Simulation summary

Within PBEsol on HSE06 geometries, an N vacancy (charge -1; 2.2 Å into the amorphous Si3N4 from the interface; nearest its centre are Si at 1.1 Å, Si at 1.6 Å and Si at 2.1 Å) in a stack of Si(111) with an overlayer of Si3N4 (remark: atoms' shifts narrowly missed their lab check; one small model of the interface) is found to have an initial-state Si 2p BE with the defect minus that without it, for one atom 1.1 Å from the defect center of -0.58 eV, an initial-state Si 2p BE with the defect minus that without it, for one atom 1.6 Å from the defect center of -0.37 eV, an initial-state Si 2p BE with the defect minus that without it, for one atom 2.1 Å from the defect center of -0.55 eV, an initial-state N 1s BE with the defect minus that without it, for one atom 2.4 Å from the defect center of -0.11 eV, an initial-state N 1s BE with the defect minus that without it, for one atom 2.6 Å from the defect center of -0.26 eV and a defect-induced N 1s BE shift without final-state effects (one atom 2.7 Å from the defect center, 3rd highest signed value of the 3 site types there) of -0.30 eV.
A regular Si atom (as a self-trapping site) (charge -2; 1.0 Å into the amorphous Si3N4 from the interface; nearest its centre are Si at 0.0 Å, O at 1.6 Å and O at 1.6 Å) in a stack of SiO2 film on Si3N4 was studied in PBEsol on HSE06 geometries (remark: atoms' shifts narrowly missed their lab check; one small model of the interface; a lower structure may be missing), where its initial-state Si 2p BE with the defect minus that without it, for one atom 0.0 Å from the defect center equals -1.15 eV, its defect-induced initial-state O 1s binding-energy shift for one atom 1.6 Å from the defect center (lower-valued of 2 site types at that distance) equals -1.64 eV, its defect-induced ΔEB(O 1s) (initial state, averaged over 2 atoms 1.6 Å from the defect center, higher of 2 distinct values there) equals -1.12 eV, its initial-state N 1s BE with the defect minus that without it, for one atom 1.7 Å from the defect center equals -1.03 eV, its defect-induced initial-state Si 2p binding-energy shift for one atom 2.9 Å from the defect center (lower-valued of 2 site types at that distance) equals -1.06 eV and its defect-induced Si 2p core-level binding energy shift (initial-state approximation, single atom at 2.9 Å from the defect centre, higher-valued of 2 groups there) equals -0.92 eV.
A Si dangling bond (backed by two N and one O) (charge +1; 3.6 Å into the amorphous Si2N2O from the interface; nearest its centre are Si at 0.0 Å, N at 1.6 Å and O at 1.7 Å) in a stack of Si(001) with an overlayer of Si2N2O was studied in PBEsol on HSE06 geometries (remark: atoms' shifts narrowly missed their lab check; one small model of the interface), where its initial-state Si 2p BE with the defect minus that without it, for one atom 2.5 Å from the defect center equals 1.23 eV, its initial-state Si 2p BE with the defect minus that without it, for one atom 2.9 Å from the defect center equals 0.62 eV, its initial-state Si 2p BE with the defect minus that without it, for one atom 3.0 Å from the defect center equals 0.47 eV, its defect-induced initial-state N 1s binding-energy shift for one atom 3.1 Å from the defect center (lower-valued of 2 site types at that distance) equals 0.47 eV, its defect-induced N 1s core-level binding energy shift (initial-state approximation, single atom at 3.1 Å from the defect centre, higher-valued of 2 groups there) equals 0.93 eV and its initial-state O 1s BE with the defect minus that without it, for one atom 3.1 Å from the defect center equals 0.54 eV.
Within PBEsol on HSE06 geometries, an O vacancy (charge 0; 4.8 Å into the amorphous SiO2 from the interface; nearest its centre are Si at 1.2 Å, Si at 1.4 Å and O at 2.1 Å) in a stack of amorphous Al2O3 on amorphous SiO2 (remark: atoms' shifts narrowly missed their lab check; one small model of the interface) is found to have an initial-state Si 2p BE with the defect minus that without it, for one atom 1.2 Å from the defect center of -0.04 eV, an initial-state Si 2p BE with the defect minus that without it, for one atom 1.4 Å from the defect center of -0.09 eV, an initial-state O 1s BE with the defect minus that without it, for one atom 2.1 Å from the defect center of 0.13 eV, an initial-state O 1s BE with the defect minus that without it, for one atom 2.3 Å from the defect center of 0.10 eV, a defect-induced initial-state O 1s binding-energy shift averaged over 3 atoms 2.5 Å from the defect center (lower-valued of 2 site types at that distance) of -0.02 eV and a defect-induced O 1s core-level binding energy shift (initial-state approximation, single atom at 2.5 Å from the defect centre, higher-valued of 2 groups there) of 0.02 eV.
Within PBEsol on HSE06 geometries, interstitial H (charge -1; 5.5 Å into the 4H-SiC from the interface; nearest its centre are H at 0.0 Å, Si at 1.7 Å and Si at 1.8 Å) in a stack of SiO2 on 4H-SiC(1-100) (remark: atoms' shifts narrowly missed their lab check; one small model of the interface) is found to have an initial-state Si 2p BE with the defect minus that without it, for one atom 1.7 Å from the defect center of -0.54 eV, an average initial-state Si 2p BE shift due to the defect for 2 atoms 1.8 Å from its center of -0.52 eV, a defect-induced initial-state C 1s binding-energy shift averaged over 2 atoms 2.2 Å from the defect center (lower-valued of 2 site types at that distance) of -0.68 eV, a defect-induced ΔEB(C 1s) (initial state, averaged over 3 atoms 2.2 Å from the defect center, higher of 2 distinct values there) of -0.43 eV, an initial-state C 1s BE with the defect minus that without it, for one atom 2.3 Å from the defect center of -0.67 eV and an average initial-state Si 2p BE shift due to the defect for 3 atoms 2.6 Å from its center of -0.35 eV.
An N dangling bond (backed by two Si and one Al) with Se in place of the N (charge 0; 1.4 Å into the amorphous Si3N4 from the interface at the metal face (0001) of Al0.25Ga0.75N; nearest its centre are Se at 0.0 Å, Si at 2.3 Å and Si at 2.3 Å) in a stack of Si3N4 on the polar faces of Al0.25Ga0.75N was studied in PBEsol on HSE06 geometries (remark: atoms' shifts narrowly missed their lab check; one small model of the interface), where its average initial-state Si 2p BE shift due to the defect for 2 atoms 2.3 Å from its center equals -0.11 eV, its initial-state Al 2p BE with the defect minus that without it, for one atom 2.4 Å from the defect center equals -0.24 eV, its average initial-state N 1s BE shift due to the defect for 2 atoms 2.9 Å from its center equals -0.14 eV, its initial-state N 1s BE with the defect minus that without it, for one atom 3.0 Å from the defect center equals 0.07 eV, its defect-induced initial-state N 1s binding-energy shift for one atom 3.1 Å from the defect center (lower-valued of 2 site types at that distance) equals -0.06 eV and its defect-induced N 1s core-level binding energy shift (initial-state approximation, single atom at 3.1 Å from the defect centre, higher-valued of 2 groups there) equals 0.09 eV.
Within PBEsol on HSE06 geometries, a Si dangling bond (backed by one Ge, one O and one Si) with added O (charge +1; 0.2 Å into the Si0.75Ge0.25 from the Si0.75Ge0.25/SiO2 interface at the channel's upper face; nearest its centre are O at 0.8 Å, Si at 0.8 Å and O at 2.0 Å) in a stack of Si0.75Ge0.25(001) channel strained to Si with HfO2/SiO2 as gate dielectric (remark: atoms' shifts narrowly missed their lab check; one small model of the interface; the alloy is an ordered stand-in; the defect has rebonded away from its first site) is found to have an initial-state Si 2p BE with the defect minus that without it, for one atom 3.2 Å from the defect center of 0.89 eV, a defect-induced initial-state Si 2p binding-energy shift for one atom 3.6 Å from the defect center (lower-valued of 2 site types at that distance) of 0.22 eV, a defect-induced Si 2p core-level binding energy shift (initial-state approximation, single atom at 3.6 Å from the defect centre, higher-valued of 2 groups there) of 0.95 eV, an initial-state O 1s BE with the defect minus that without it, for one atom 3.7 Å from the defect center of 0.15 eV, an initial-state Si 2p BE with the defect minus that without it, for one atom 3.7 Å from the defect center of 0.07 eV and an initial-state O 1s BE with the defect minus that without it, for one atom 3.9 Å from the defect center of 0.50 eV.